DFT results

Within r2SCAN+U, In2CrSbO8 in Cmmm, no. 65 is found to have a stiffness matrix element C44 of 60.4 GPa, a stiffness matrix element C55 of 131 GPa and a stiffness matrix element C66 of 32.8 GPa.
Within DFT (r2SCAN), Ta2Cr4Al3C3 in C2/c, no. 15 is found to have an average QTAIM atomic volume of Ta of 14.7 Å³, an average QTAIM atomic volume of Cr of 11.3 Å³, an average QTAIM atomic volume of Al of 12.7 Å³ and an average QTAIM atomic volume of C of 9.9 Å³.
Within r2SCAN shifted to the HSE06 gap, LiSrInO3 in P2_1/m, no. 11 is found to have a static refractive index n(0) of 1.86, a high-frequency dielectric constant ε∞ of 3.47, a n at 589 nm of 1.90, a long-wavelength Δn of 0.028, a birefringence Δn at 589 nm of 0.029 and an Abbe coefficient of 35.
K2Tl2IrO6 in C2/m, no. 12 was studied in DFT (r2SCAN), where its orbital-resolved DOS at EF for Tl 6s (eV⁻¹ per Tl atom) equals 0.017, its orbital-resolved DOS at EF for Tl 6p (eV⁻¹ per Tl atom) equals 0.063, its orbital-resolved DOS at EF for Ir 5d (eV⁻¹ per Ir atom) equals 1.56 and its orbital-resolved DOS at EF for O 2p (eV⁻¹ per O atom) equals 0.16.
Ce2AgBr8 in C2/m, no. 12 was studied in r2SCAN+rVV10, where its electric field gradient Vzz at Ag equals 2.97 ×10²¹ V/m² and its asymmetry parameter of the electric field gradient at Ag equals 0.98.
La2Au4Ge3Sb in P-4m2, no. 115 was studied in DFT (r2SCAN), where its unscreened Drude plasma frequency ħω_p equals 3.42 eV, its minimum Drude plasma frequency over polarization directions equals 2.71 eV, its lowest plasmon frequency equals 12.52 eV, its localized surface plasmon resonance quality factor −ε1/ε2 at 633 nm equals 0.01, its absorptance averaged over the solar spectrum in the opaque limit equals 42 % and its luminous transmittance of a 10 nm thick film equals 21 %.
La3AgSn3 in C2/m, no. 12 was studied in DFT (r2SCAN), where its 5s orbital population per Sn atom (occupied states) equals 1.4, its centre of gravity of the occupied Sn 5s states with respect to the Fermi energy equals -7.36 eV, its 5p orbital population per Sn atom (occupied states) equals 2.9 and its centre of gravity of the occupied Sn 5p states with respect to the Fermi energy equals -2.04 eV.
Within r2SCAN+U, Cs2NpCl4F2 in I4/mmm is found to have a VBM offset between the two spin channels of 0.93 eV and a conduction band edge splitting ΔEc between spin channels of 0.47 eV.